Calculated properties

crystal, space group, system, functional, remark, result
Al(CH3CH(CH2)CH3)3I adsorbed on Al/Cu-terminated η2-CuAl(001) (axes b < c < a), -, -, rev-vdW-DF2, this method missed its lab check, "formation energy (reference phases: Al(s), CH4(g), HI(g), H2(g)) 4.68 eV"
zircon-type ZrSiO4, -, Ni_Si, HSE06, less sure for a partly filled d or f shell; the host's gap may be too narrow; this method missed its lab check, (0/+1) charge transition level above the VBM 0.49 eV; (0/+1) charge transition level below the CBM 5.97 eV; (-1/0) charge transition level above the VBM 1.16 eV; (-1/0) charge transition level below the CBM 5.30 eV; (-2/-1) charge transition level above the VBM 3.33 eV; (-2/-1) charge transition level below the CBM 3.13 eV
gaseous YCl2(NHtBu), -, name: (tert-butylamido)dichloroyttrium, ωB97X-D3(BJ), -, center-to-ligand d_min(Y–Cl) 2.459 Å; max. central atom-ligand distance d(Y-Cl) 2.474 Å; r(Y-N) 2.106 Å; θ_Cl-Y-Cl 123 °; smallest angle subtended at yttrium by its chlorine and nitrogen neighbours 112 °; maximum bond angle θ(Cl-Y-N) 125 °
α-Al2O3(0001) surface without adsorbates, -, "band of the antisymmetric C-H stretch of CH3 bonded to N (the lower in wavenumber of 2 such; 2 modes per cell) at the reacting site after the step SiMe2(NMe2)2 → SiMe2(NMe2)* + NMe2*, 1.4 nm² cell", r2SCAN+rVV10, "such values missed their lab check in r2SCAN+rVV10; other bonds also changed, which the equation doesn't show; the product may have lower forms", ω_harm (intensity-weighted mean) 3074 cm-1; 0→1 transition wavenumber (Morse oscillator estimate) 2944 cm-1; harmonic wavenumber after deuteration (H → D) 2280 cm-1
amorphous Ta2O5 surface with OH at an areal density of 4.7 nm⁻², -, "surface Ta atom (bonded to 6 O; 3.8 Å below the adsorbate-free surface's top heavy atom) beside intact adsorbed pyridine, coverage 0.79 per nm²", r2SCAN ΔSCF on r2SCAN+rVV10 geometries, "its lab check passed, but had no case like this; one small patch, and a learned potential made the glass; the surface is metastable, as it has a lower form; its calibration, in a metal, may not carry over; less sure for a transition metal in a compound", "Ta 4f7/2 binding energy (referenced to the vacuum level of the adsorbate-free surface, calibrated to one measured line) 31.06 eV"
2H-WSe2, -, "(V_Se–H_i) defect complex, 2H polytype, at the measured lattice, charge 0, Cs symmetry, local vibrational mode: the 2nd highest of 3, an asymmetric W-H-W stretch", HSE06, -, harm. freq. 1200 cm-1
TaC, Fm-3m, -, PBEsol + non-self-consistent spin-orbit coupling on rescaled r2SCAN geometries, -, Fermi-level density of states D(EF) of the bulk crystal 0.312 states/(eV atom)
interstitial oxygen close to the interface between Al2SiO5 and GaN(0001), -, "1.3 Å into the amorphous Al2SiO5 from interface 2, the N face, (000-1), of GaN against Al2SiO5, bonded to 2 Al + 1 Si at charge +2, bonded to 3 Al at charge -2", TASK, one site in one model; shallow levels aren't counted; includes a wider rearrangement of the stack; the defect moves or rebonds away from this site; its depth differs with its charge, stable charge state at the VBM of GaN 0.00 e; lowest-energy charge state with the Fermi level at the GaN CBM -2 e
HfO2/SiO2 on Si(110), -, Hf atom (bonded to 5 O at 1.98 to 2.15 Å; 2.0 Å from the defect's centre; 0.2 Å into the amorphous SiO2 from the SiO2/HfO2 interface nearest the channel's upper face) at an O vacancy (charge 0; 1.5 Å into the amorphous HfO2 from the SiO2/HfO2 interface nearest the channel's upper face) in a stack, r2SCAN ΔSCF on HSE06 geometries, "atoms' shifts narrowly missed their lab check; one small model of the interface; without the defect, a final state kept from drawing electrons into an empty level; a final state kept from drawing electrons into an empty level; the frozen core made Hf's shifts 21% too large in test molecules", Hf 4f core-level shift (CLS) referenced to the same atom in the defect-free cell -0.62 eV
"SiH3CH3* → SiH2CH3* + H*, Co/Si-terminated CoSi(100), 2.6 acac nm⁻² precoverage", -, "1.56 nm² cell, acac: acetylacetonate", harmonic transition-state theory on RPBE//rev-vdW-DF2, "the reactant is unbound in this method, so this means little", "200 °C forward rate constant, log10(k/s⁻¹) 3.4; 300 °C forward rate constant, log10(k/s⁻¹) 4.7; 400 °C forward rate constant, log10(k/s⁻¹) 5.6"
Na2Si2O5 (amorphous), -, "one He atom, at one cell's bottleneck, in a ring of 2 Na, 5 Si and 7 O atoms, centred 1.22 Å from the nearest atom of the undisturbed glass, closest contact He to O 2.36 Å", transition-state theory on r2SCAN+rVV10, not checked against measurements; a learned potential made the glass; bonds of the glass change; uncertain by an order of magnitude or more; a real film may be far more permeable, log10 of that cell's dilute-gas permeability in mol/(m s Pa) at 25 °C -19.5; log10 of that cell's dilute-gas permeability in mol/(m s Pa) at 200 °C -17.1; log10 of that cell's dilute-gas permeability in mol/(m s Pa) at 400 °C -16.0
HfZrO4, Pc, "(Ga_Hf–H_i) defect complex, an ordered alloy, in its lowest form at each charge", HSE06, not checked against measurements, ε(0/-2) − E_VBM at ΔV/V = -1.5% (hydrostatic) 4.339 eV; ε(0/-2) − E_VBM at ΔV/V = +1.5% (hydrostatic) 4.300 eV; ε(0/-2) − E_VBM at -2% biaxial (001) strain 4.355 eV; ε(0/-2) − E_VBM at +2% biaxial (001) strain 4.268 eV; (0/-2) charge transition level above the VBM at -1% strain under uniaxial stress along [100] 4.272 eV; (0/-2) charge transition level above the VBM at +1% strain under uniaxial stress along [100] 4.360 eV
bare Ir(111), -, "band of the C-C stretch of CH3 bonded to C (2 modes per cell) at the reacting site after the step ZnEt2 → ZnEt* + Et*, 1.0 nm² cell", r2SCAN+rVV10, such values missed their lab check in r2SCAN+rVV10; noisy force constants; the product may have lower forms, ω_harm (intensity-weighted mean) 1006 cm-1; harmonic wavenumber after deuteration (H → D) 882 cm-1
a shorted capacitor of polar (Pca21) Hf0.5Zr0.5O2 (111) between Ir(111) electrodes, -, "6 cation planes thick, ordered alloy, fcc Ir strained to fit the film, abrupt single-domain model, polarization counted from cubic fluorite, with 1 O removed for each outermost cation at its top interface, polarized toward the top interface", r2SCAN+rVV10, not checked against measurements, electron barrier shift ΔΦe at the upper interface (nonstoichiometric minus stoichiometric) -0.95 eV
"initially bare Cu(111), then modified (added O: 1.5 per nm²)", -, "recoil ejection of CuO from the surface, kick along the outward normal to the group CuO as a whole with ligands that it shared with its neighbours, which has 9 Cu-Cu and 2 O-Cu bonds to the surface and whose Cu lies 1.09 Å below the highest atom, 0.66 nm² cell at 0 K, one trajectory after a recoil of 7.744 eV", r2SCAN molecular dynamics, -, "local moment μ(CuO) (within atomic spheres, t = 129.76 fs) 0.00 Bohr magnetons; local moment μ(CuO) (within atomic spheres, t = 176.45 fs) 0.70 Bohr magnetons"
amorphous In-Ga-Zn-O (In:Ga:Zn = 1:3:6), -, "O atom (neighbours Ga at 1.90 Å (which has 4 O), Zn at 1.99 Å (4 O), Zn at 2.07 Å (4 O), Zn at 2.10 Å (4 O); 2.2 Å from the defect) at an O vacancy (charge +2; the missing O was bonded to 2 Ga and 1 Zn; nearest metals Ga at 2.0 Å, Zn at 2.5 Å, Zn at 3.1 Å, Ga at 3.2 Å and Zn at 3.4 Å), 1 eV broadening, energy scale calibrated to ZnO's measured peak", LAK with a full core hole on r2SCAN geometries, not checked against measurements; a learned potential made the glass; includes a lasting rearrangement of the glass, cross section at the 1st of 3 maxima in the O K-edge NEXAFS spectrum 1.14 Mb; O K-edge absorption cross section at the 2nd of 3 peaks 1.07 Mb; absolute height of the 3rd of 3 oxygen K-edge absorption peaks 0.53 Mb
Mo_Ni at the Σ11 (113)[1-10] symmetric tilt grain boundary in CaF2-type NiSi2, -, "most stable site, one solute atom per 0.72 nm²", r²SCAN, -, distance between the molybdenum solute and its closest silicon neighbor 2.48 Å; Q_Bader(Mo solute) 0.06 e; Voronoi atomic volume of segregated Mo 14.2 Å3
Cr-substituted polar orthorhombic Hf0.5Zr0.5O2 with Cr on 12.5% of cation sites and 3.12% of the O sites vacant to compensate it, -, "stress-free, one quasi-random Hf14Zr14Cr4O62 cell, uniform polarization reversal with the polar and spacer layers swapping roles", PBEsol, the same calculation in r2SCAN+rVV10 missed its lab check; real films switch at far lower fields, "theoretical intrinsic coercivity from the steepest slope of the polarization-reversal path, forward 8.2 MV/cm; ideal coercive field from the steepest point of the switching energy profile, backward 6.0 MV/cm"
Pt(cyclo-C(CH2)CHCHCHCH)(CH3)3 adsorbed on the Pt(111) surface, -, -, r2SCAN+rVV10//rev-vdW-DF2, "the same calculation in rev-vdW-DF2 missed its lab check; an adsorbate's ring lies on the surface, and has nearly left its metal", "energy of formation from Pt(s), CH4(g) and H2(g) 7.86 eV"
monoclinic ZrO2, P2_1/c, "(Ga_Zr–V_O) defect complex, charge -2, spin 1/2, on the O site with 3 Zr at a mean 2.09 Å, about C1 symmetry, nucleus: O with 3 Zr at 2.04 to 2.18 Å, 3.82 Å from the atom with the most spin", HSE06, -, Np↑ − Np↓ in the atom's PAW sphere 0.003 electrons
O interstitial in an amorphous Ga-Zn mixed oxide (Ga:Zn = 1:2 by moles of metal), -, "at a site where it rests at charge 0 as a peroxide ion, with O bonded to Ga at 1.97 Å, Zn at 2.29 Å, and O bonded to Zn at 2.05 Å, Ga at 2.11 Å, Zn at 2.21 Å, Fermi level at the conduction band minimum, against ½O2", HSE06 (relaxed in HSE06), "a learned potential made the glass; not checked against measurements, and a related check on crystals missed; one site in one model", energy of formation for charge state 0 0.52 eV; energy of formation for charge state -1 -0.27 eV; energy of formation for charge state -2 -1.72 eV
an N dangling bond (backed by two Si) near the interface of Si3N4 on GaN(1-100), -, "3.4 Å into the amorphous Si3N4 from interface 2, Fermi level at the VBM of GaN, against H2 molecules", r²SCAN, one site in one model; not checked against measurements, "E_f from the H-passivated site, q = +1 0.82 eV; E_f from the H-passivated site, q = 0 2.09 eV; E_f from the H-passivated site, q = -1 3.84 eV"
"TaCl5* + H* → TaCl4* + HCl* on TaSi2(10-12) (Si termination, precovered with 13.8 H per nm²)", -, 1.53 nm² cell, RPBE//rev-vdW-DF2, "the surface itself rearranges; the layer rearranges into a higher form than its reference, and a lower one may exist; the barrier may be too low, as DFT didn't follow the whole path; DFT didn't follow the whole path", "ETS − EIS, with the reactants adsorbed separately as the initial state 2.09 eV"
gaseous SeS, -, name: selenium monosulfide, binary-encounter-Bethe (BEB) theory on G0W0 levels//ωB97X-D3(BJ), not checked against measurements, total cross section for ionization by electron impact at 70 eV 8.06 Å²; total cross section for ionization by electron impact at 100 eV 7.43 Å²; total cross section for ionization by electron impact at 200 eV 5.44 Å²; total cross section for ionization by electron impact at 500 eV 2.99 Å²; total cross section for ionization by electron impact at 1000 eV 1.77 Å²